Compound	Space group	Case	Method	Remark	Result
Ba3GeS4	No. 221	-	B3LYP	-	calculated energy gap 2.20 eV
Sr2SnS4	No. 40	(010) biaxial strain, ε = -2.4%	GGA-PBEsol	-	electron band mass 0.44 mₑ
ZrTiSi2	Pmmm	at 4 GPa	GGA-PBEsol	-	a-axis length 3.740 angstrom; b 3.841 angstrom; c-axis lattice parameter 4.280 angstrom; crystallographic density Dx 5.275 g/cm³; nearest-neighbor distance averaged over all atoms 2.680 angstrom; min. Zr–1NN distance 2.680 angstrom
PbSb2O6-type SrSb2O6	P-31m	+3% biaxial strain in the (0001) plane, other dimensions held	GGA-PBE	without LO-TO splitting	top zone-centre optical mode 599 cm^-1
LaTa3O9	No. 12	uniaxial strain ε = +1.6% along [001]	GGA-PBEsol	doubtful	electron band mass 0.46 mₑ
Li2In3Sn2Pb	Pmmm	+1.5% biaxial strain in the (001) plane	TPSS	-	density of states at the Fermi level 0.441 states/eV per atom
TaNbVN3	P3m1	at 2 GPa	GGA-PBE	-	near-Fermi-level density of states (DOS, window half-width ≈ 0.4 eV) 0.301 states/eV per atom
NbMoO4	No. 8	-	PBE+D3(BJ)	-	near-Fermi-level density of states (DOS, window half-width ≈ 0.2 eV) 0.346 states/eV per atom
ordered Mg0.25Zn0.75O	No. 38	uniaxial strain ε = +1% along [100]	rigid-ion Morse (force field)	-	V/N 12.3 Å³ per atom
ordered Hf0.5Zr0.5O2	No. 7	(010) biaxial strain, ε = +1%	HSE06@PBE	-	calculated energy gap 5.76 eV
NbO2	No. 141	(110) biaxial strain, ε = -1%	GGA-PBEsol	-	near-Fermi-level density of states (DOS, window half-width ≈ 0.2 eV) 0.240 states/eV per atom; strain energy per atom 2.248 meV per atom; half-trace of the in-plane stress tensor (compression negative) -2.800 GPa
GeHf2N4	P21/m	-	LDA	-	V/N 14.2 Å³ per atom
CrWHfN3	No. 156	-	r²SCAN	not the ground state	near-Fermi-level density of states (DOS, window half-width ≈ 0.4 eV) 0.365 states/eV per atom; highest spin magnetic moment among all atomic sites 2.476 μB
Zr2N2O	No. 139	-	GGA-PBEsol	doubtful	electron band mass 0.32 mₑ
Sc2O2Se	No. 139	under 10 GPa	PET-OMat-S (machine-learned potential)	-	V/N 13.8 Å³ per atom
In2GaSc3N6	No. 8	-	PET-MAD-S 1.6 (machine-learned potential)	-	Hill-averaged shear modulus GH 39.43 GPa; E_Hill 105.8 GPa; Voigt-Reuss-Hill Poisson ratio ν_VRH 0.342; polycrystalline longitudinal sound velocity 5.686 km s⁻¹; polycrystalline transverse sound velocity 2.788 km s⁻¹; Debye temperature derived from elastic moduli 385.5 K